* α-quartz SiO$_2$, aluminum replacing silicon, charge +1, spin 1, about C2 symmetry, nucleus: O with 1 Si at 1.60 Å and 1 Al at 1.67 Å, 2.79 Å from the atom with the most spin, mean of 2 alike: r2SCAN on HSE06 geometries (remark: HSE06, which gave the structure, may spread the hole too far; in a test radical the isotropic part was over 25% off the all-electron value) ¹⁷O isotropic hyperfine coupling constant -8.64 MHz, oxygen-17 anisotropic hyperfine constant b, defined by A∥ = a + 2b -6.93 MHz
* gas-phase reaction SnH3(OSiMe3) → SnH3 + OSiMe3: ωB97M(2)//PBE0-D3(BJ) (remark: not checked against measurements) enthalpy of bond dissociation at 298 K 403.2 kJ mol⁻¹
* clean AlN (10$\bar{1}$0), reaction Be (adatom) + Al (top layer) → Be (top layer) + Al (adatom) (an adatom's exchange into the top layer), 1.23 nm² cell: ωB97M-V//r2SCAN+rVV10 (remark: not checked against measurements) activation barrier 1.19 eV, reverse barrier 1.93 eV
* β-Si$_3$N$_4$ (0001) facet functionalized with NH$_2$ at 6.0/nm² and NH at 6.0/nm², F atom (bonded to Hf; one of 2 alike) of intact adsorbed HfF4, coverage 0.67 per nm²: PBEsol ΔSCF on r2SCAN+rVV10 geometries (remark: its lab check passed, but had no case like this) F 1s binding energy (referenced to the vacuum level of the adsorbate-free surface, calibrated to one measured line) 689.61 eV
* bare anatase TiO2(101), ordered monolayer of the alcohol C18H38O (R-OH → RO* + H*, R = octadecyl, H* on a surface anion), 3.45 molecules per nm², 2 per cell: rev-vdW-DF2 (remark: this kind of calculation missed its lab check; protons moved, so the layer isn't quite the equation's product) monolayer thickness d between the uppermost atoms of the uncoated substrate and of the molecules, neglecting H 15.5 Å
* rhodium (211) surface with adsorbed AlF, 1.07 nm² cell: optB88-vdW//rev-vdW-DF2 (remark: not checked against measurements; the surface itself rearranges) average binding energy per adsorbate at 16.9 per nm², with negative meaning bound -3.23 eV
* clean α-Al$_2$O$_3$(0001), O atom (bonded to C and Al, and to Al of the surface) of intact adsorbed AlMe2(OiPr), coverage 0.73 per nm²: r2SCAN+rVV10 (remark: at best metastable, as a reacted form is lower) bonded O–C distance 1.44 Å, bonded O–Al distance 1.91 Å, distance from adsorbate O to the bonded surface Al atom 1.86 Å, z coordinate relative to the highest non-hydrogen atom of the slab without adsorbate 1.9 Å
* aqueous half-reaction [MoOF4(H2O)]⁻ + H⁺ + e⁻ ⇌ [MoF4(OH)(H2O)]⁻: r2SCAN-D4/SMD//B3LYP-D4 with no outer waters (remark: the same calculation in ωB97M-V/SMD missed its lab check; the method's mean absolute error on like measurements is 0.26 V) E°_red (vs. SHE) -0.70 V
* a Si vacancy near the interface of SiO2 on the polar faces of 4H-SiC, 6.4 Å into the 4H-SiC from interface 2, the C face, (000-1), of 4H-SiC against SiO2, at a site bonded to 4 C: hybrid DFT (HSE06) (remark: one site in one model; this method missed its lab check) thermodynamic transition level ε(-1/-2) relative to the 4H-SiC valence band maximum 2.40 eV, -1/-2 ionization level below the CBM of 4H-SiC 0.74 eV, -1/-2 trap level above the valence band edge of amorphous SiO$_2$ 4.85 eV, E$_{CBM}$(a-SiO$_2$) − ε(-1/-2) 2.62 eV, thermodynamic transition level ε(-2/-3) relative to the 4H-SiC valence band maximum 2.70 eV, -2/-3 ionization level below the CBM of 4H-SiC 0.43 eV
* amorphous InGaZnO4, O atom (bonded to 2 In and 2 Zn; 2.98 Å from the defect) at an O vacancy holding one H (charge -1; as H on metal; the missing O was bonded to 1 In, 1 Ga and 1 Zn; nearest metals In at 1.6 Å, Ga at 1.7 Å, Zn at 2.5 Å, Zn at 2.7 Å and Ga at 3.7 Å): LAK on r2SCAN geometries (remark: such values missed their lab check; a learned potential made the glass; metals trap two of the electrons, and in HSE06 such forms are almost never as stable as charge +1; the sign means little, as η is near 1) electric quadrupole coupling constant C_Q of the O-17 nucleus 1.02 MHz
* 2H-WS$_2$, interstitial copper, with the pure elements as reservoirs: hybrid DFT (HSE06) (remark: a lower state may be missing; not checked against measurements) formation energy with the Fermi level at midgap 1.30 eV, most stable charge state with the Fermi level at midgap 1 e, formation energy E$_f$ of the defect with charge +1 for a Fermi level at the top of the valence band 0.51 eV
* gaseous Ti(OMe)4, name: tetramethoxotitanium: binary-encounter-Bethe (BEB) theory on Hartree-Fock orbitals with an ωB97M-V threshold (remark: not checked against measurements; Hartree-Fock's electronic state may differ from DFT's) electron-impact ionisation rate coefficient for Maxwellian electrons at kT = 2 eV 3.2e-16 m³/s, electron-impact ionisation rate coefficient for Maxwellian electrons at kT = 3 eV 2.8e-15 m³/s, electron-impact ionisation rate coefficient for Maxwellian electrons at kT = 5 eV 2e-14 m³/s, electron-impact ionisation rate coefficient for Maxwellian electrons at kT = 10 eV 1.2e-13 m³/s
* hydroxylated (0001) slab of wurtzite ZnO (bridging OH: 5.6 nm⁻²), N atom (in C6H18HfN3; bonded to 2 C and Hf) of the adsorbed product of the step O-H* + Hf(NMe2)4 → O-Hf(NMe2)3* + HNMe2, coverage 0.92 per nm²: HSE06 ΔSCF on r2SCAN+rVV10 geometries (remark: not checked against measurements; the slab has an unscreened polarization field; the product may have lower forms) N 1s XPS peak shift in binding energy, with N bonded to 2 C and one Hf in vapor-phase Hf(NMe2)4 set to zero -1.91 eV
* amorphous indium zinc oxide with an atomic In:Zn ratio of 2:1, 24 Zn atoms, defect-free, quenched sample 2: HSE06 on r2SCAN geometries (remark: such values missed their lab check; a learned potential made the glass) overall mean magnitude of the ⁶⁷Zn NMR quadrupolar coupling C_Q 20.1 MHz, average magnitude of C_Q(⁶⁷Zn) for the 21 Zn atoms bonded to 4 O 21.6 MHz, average magnitude of C_Q(⁶⁷Zn) for the 3 Zn atoms bonded to 5 O 10.2 MHz
* dissociative electron capture by gaseous TaF$_5$(NH$_3$) to form atomic fluorine and TaF$_4$(NH$_3$)⁻ (a loose cluster of fragments): B2GP-PLYP-D3(BJ)//ωB97X-D3(BJ) (remark: not checked against measurements) E$_{th}$ (thermochemical, 0 K) 5.23 eV
* a Ga dangling bond (backed by two As and one O) near the interface of Al2O3 on Ga-terminated GaAs(001), 0.8 Å into the GaAs from interface 1, the upper cation-terminated (001) face of GaAs against Al2O3, total charge 0, reaction: Ga-H + H′2 → Ga-H′ + HH′: r2SCAN+rVV10 (remark: one path at one site in one model; a doubtful saddle; no saddle lies above both ends; not checked against measurements) transition-state energy relative to the isolated neutral passivated site and gas-phase H$_2$ 1.57 eV
* gas-phase reaction Bi(OMe)3 → BiH(OMe)2 + HCHO: ωB97M(2)//PBE0-D3(BJ) (remark: not checked against measurements) enthalpy of activation at 298 K (one step) 177.4 kJ mol⁻¹
* amorphous Ga$_2$O$_3$, O atom (neighbours Ga at 1.85 Å (which has 4 O), Ga at 1.97 Å (5 O), Ga at 1.99 Å (5 O); 1.47 Å from the defect) at an O vacancy (charge +1; the missing O was bonded to 3 Ga; nearest metals Ga at 1.7 Å, Ga at 2.1 Å, Ga at 2.4 Å, Ga at 3.2 Å and Ga at 3.4 Å): LAK on r2SCAN geometries (remark: a learned potential made the glass; this form is never the stable one in HSE06) s-projected atomic spin population (PAW sphere) 0.012 electrons, p component of the local spin magnetization in the PAW sphere 0.070 electrons
* wurtzite AlN with Gd on 8.33% of the cation sites, (0001) film at -2% biaxial strain, one quasi-random Al44Gd4N48 cell: DFT (r2SCAN) (remark: the same calculation in HSE06 missed its lab check; 4f levels left out) calculated energy band gap (counting any defect levels) 4.2 eV
* gas-phase dissociation GaH2(SMe)⁻ → GaH(SMe) + H⁻: ωB97M-V//ωB97X-D3(BJ) (remark: not checked against measurements) fragmentation energy at 0 K 2.97 eV
* free-standing (101) slab of tetragonal (P42/nmc) Hf$_{0.5}$Zr$_{0.5}$O$_2$ with 6 cation layers, indexed on a 3.6 × 3.6 × 5.2 Å cell, Hf and Zr in alternate planes, bare, doped with 2 La for Hf and 1 O vacancy per 45 Å² cell, dopants in the middle layers: r2SCAN+rVV10 (remark: not checked against measurements; includes the doped film's leaving its phase) ECN_av(La) 7.75, average La bond length 2.450 Å, mean QTAIM charge of La 2.16 e, shortest interatomic distance d(La–La) 3.70 Å, closest La-to-O-vacancy distance 4.04 Å, average change in host bond vectors far from the dopant sites 0.51 Å
* otherwise H-covered 4H-SiC(000-1) with bilayer steps, reaction C3H8(g) → CH(CH3)2* + H* (dissociative adsorption) at two neighbouring atoms of a step's edge (bare Si and bare Si), 2.62 nm² cell: r2SCAN+rVV10 (remark: a structure isn't fully relaxed) difference in zero-point energy between the transition state and the adsorbed state -0.17 eV
* gaseous SiEtCl3: PBE0-D3(BJ) Si-C bond distance, center to ligand 1.848 Å, Si-Cl bond distance, center to ligand 2.042 Å, intrinsic atomic orbital charge on the central Si 1.15 e, net Bader charge on the Si center 2.90 e
* a-InGaZnO (In:Ga:Zn = 1:2:1), Zn atom (with a share of the trapped electrons; neighbours O at 1.95, 1.99 and 2.07 Å; nearest metal In at 2.67 Å; 1.75 Å from the defect) at an O vacancy holding one H (charge -1; as H on metal; the missing O was bonded to 3 Ga; nearest metals In at 1.6 Å, Zn at 1.7 Å, In at 2.6 Å, Ga at 2.7 Å and Zn at 3.9 Å): DFT (r2SCAN) (remark: such values missed their lab check; a learned potential made the glass; metals trap two of the electrons, and in HSE06 such forms are almost never as stable as charge +1) ⁶⁷Zn NMR quadrupolar coupling parameter C_Q 16.7 MHz, EFG asymmetry parameter η 0.27